vacant O site near the interface of the HfO2/SiO2 stack on the (001) face of Si, d = 0.9 Å on the amorphous HfO2 side of interface 3 (second SiO2/HfO2 interface), bonded to 2 Hf and 1 Si by TASK (remark: one site in one model; one charge is only metastable; the same calculation in HSE06 missed its lab check) -> +1/0 trap level above the silicon valence band edge -0.43 eV
N on Si's site with added H near the interface of Si3N4 on Si(001), 4.3 Å into the Si from interface 1 by HSE06 hybrid DFT (remark: one site in one model; a metastable level; the passivant doesn't stay bonded at the defect; this method missed its lab check) -> +1/0 trap level above the silicon valence band edge 0.06 eV
interstitial Si near the interface of Si4O5N2 on Si(001), 1.6 Å into the Si from interface 1, bonded to 1 N + 1 O + 1 Si at charge +2, bonded to 2 Si at charge -1 by HISS (remark: one site in one model; one charge is only metastable; the defect moves or rebonds away from this site; the same calculation in HSE06 missed its lab check) -> +1/0 trap level above the silicon valence band edge -0.94 eV
interstitial H near the interface of SiO2 on Si(110), 4.4 Å into the amorphous SiO2 from interface 1, bonded to 1 O at charge +1, bonded to 1 Si at charge -1 by TASK (remark: one site in one model; a metastable level in HSE06; its depth differs with its charge; the same calculation in HSE06 missed its lab check) -> +1/0 trap level above the silicon valence band edge 0.68 eV
Hf on Si's site near the interface of HfO2 on Si(001), 0.4 Å into the amorphous HfO2 from interface 2, the lower (001) face of Si against HfO2, at a site bonded to 2 O + 2 Si by HISS (remark: one site in one model; one charge is only metastable; includes a wider rearrangement of the stack; the same calculation in HSE06 missed its lab check) -> 0/-1 trap level above the silicon valence band edge 1.88 eV
interstitial H near the interface of Hf0.5Zr0.5O2/SiO2 on Si(001), 0.7 Å into the amorphous SiO2 from interface 2, the first interface of SiO2 with Hf0.5Zr0.5O2, bonded to 1 O at charge +1, bonded to 1 Hf at charge -1 by r2SCAN meta-GGA (remark: one site in one model; one charge is only metastable; the H stays a proton, with its electrons on the stack's own atoms; its depth differs with its charge; the same calculation in HSE06 missed its lab check) -> 0/-1 trap level above the silicon valence band edge -1.70 eV